Computed values

Compound, Symmetry, Method, Result
C17H16O5, "P-1, #2", r2SCAN + SOC, valence spin splitting 0.00 meV; valence spin splitting coefficient α 0.00 eV Å; conduction spin splitting 0.00 meV; conduction spin splitting coefficient α 0.00 eV Å
CuHgSBr, "Pbam, #55", r2SCAN + SOC, valence spin splitting 0.00 meV; valence spin splitting coefficient α 0.00 eV Å; conduction spin splitting 0.00 meV; conduction spin splitting coefficient α 0.00 eV Å
FrPbF5, "Imma, #74", r2SCAN + SOC, valence spin splitting 0.00 meV; valence spin splitting coefficient α 0.00 eV Å; conduction spin splitting 0.00 meV; conduction spin splitting coefficient α 0.00 eV Å
Sb2Se3 (antimony selenide), "P21/c, #14", r2SCAN + SOC, valence spin splitting 0.00 meV; valence spin splitting coefficient α 0.00 eV Å; conduction spin splitting 0.00 meV; conduction spin splitting coefficient α 0.00 eV Å
C6H4BrNO2Pb, "C2/c, #15", r2SCAN + SOC, valence spin splitting 0.00 meV; valence spin splitting coefficient α 0.00 eV Å; conduction spin splitting 0.00 meV; conduction spin splitting coefficient α 0.00 eV Å
SrZnB2O5, "C2, #5", r2SCAN + SOC, valence spin splitting 17 meV; conduction spin splitting 0.00 meV
C5H4CdN10, "P-1, #2", r2SCAN + SOC, valence spin splitting 0.00 meV; valence spin splitting coefficient α 0.00 eV Å; conduction spin splitting 0.00 meV; conduction spin splitting coefficient α 0.00 eV Å
Sr2GeI6, R-3m, r2SCAN + SOC, valence spin splitting 0.00 meV; valence spin splitting coefficient α 0.00 eV Å; conduction spin splitting 0.00 meV; conduction spin splitting coefficient α 0.00 eV Å
Hg4BeSe5, "I-4, #82", r2SCAN + SOC, valence spin splitting 0.00 meV; valence spin splitting coefficient α 0.57 eV Å; conduction spin splitting 0.00 meV; conduction spin splitting coefficient α 0.53 eV Å
CuMg14AlO16, "P4/mmm, #123", r2SCAN + SOC, valence spin splitting 0.00 meV; valence spin splitting coefficient α 0.00 eV Å; conduction spin splitting 0.00 meV; conduction spin splitting coefficient α 0.00 eV Å
K2LiGeCl5, Cmc21, r2SCAN + SOC, valence spin splitting 1 meV; conduction spin splitting 3 meV
GeNb2O6, "Cc, #9", r2SCAN + SOC, valence spin splitting 0.00 meV; conduction spin splitting 22 meV
CaSn(PO4)2, "C2/m, #12", r2SCAN + SOC, valence spin splitting 0.00 meV; valence spin splitting coefficient α 0.00 eV Å; conduction spin splitting 0.00 meV; conduction spin splitting coefficient α 0.00 eV Å
ZnCO3 (zinc carbonate), "Pnma, #62", r2SCAN + SOC, valence spin splitting 0.00 meV; valence spin splitting coefficient α 0.00 eV Å; conduction spin splitting 0.00 meV; conduction spin splitting coefficient α 0.00 eV Å
Rb6Si10O23, "P-62m, #189", r2SCAN + SOC, valence spin splitting 0.00 meV; conduction spin splitting 0.00 meV
ThMgIr2H6, "R-3m, #166", r2SCAN + SOC, valence spin splitting 0.00 meV; valence spin splitting coefficient α 0.00 eV Å; conduction spin splitting 0.00 meV; conduction spin splitting coefficient α 0.00 eV Å
AgBiSBr2, Cmcm, r2SCAN + SOC, valence spin splitting 0.00 meV; valence spin splitting coefficient α 0.00 eV Å; conduction spin splitting 0.00 meV; conduction spin splitting coefficient α 0.00 eV Å
Ba3Y2MoO9, "C2/c, #15", r2SCAN + SOC, valence spin splitting 0.00 meV; valence spin splitting coefficient α 0.00 eV Å; conduction spin splitting 0.00 meV; conduction spin splitting coefficient α 0.00 eV Å
MgSe2, "R-3m, #166", r2SCAN + SOC, valence spin splitting 0.00 meV; valence spin splitting coefficient α 0.00 eV Å; conduction spin splitting 0.00 meV; conduction spin splitting coefficient α 0.00 eV Å
CsPbLaO3, "P21/m, #11", r2SCAN + SOC, valence spin splitting 0.00 meV; valence spin splitting coefficient α 0.00 eV Å; conduction spin splitting 0.00 meV; conduction spin splitting coefficient α 0.00 eV Å
KAgCdS2, "P2/c, #13", r2SCAN + SOC, valence spin splitting 0.00 meV; valence spin splitting coefficient α 0.00 eV Å; conduction spin splitting 0.00 meV; conduction spin splitting coefficient α 0.00 eV Å
FrKSe5, Cm, r2SCAN + SOC, valence spin splitting 1 meV; valence spin splitting coefficient α 0.09 eV Å; conduction spin splitting 4 meV; conduction spin splitting coefficient α 0.10 eV Å
HgCd3Br8, "R-3m, #166", r2SCAN + SOC, valence spin splitting 0.00 meV; valence spin splitting coefficient α 0.00 eV Å; conduction spin splitting 0.00 meV; conduction spin splitting coefficient α 0.00 eV Å
RaGa2GeS6, P1, r2SCAN + SOC, valence spin splitting 0.00 meV; conduction spin splitting 5 meV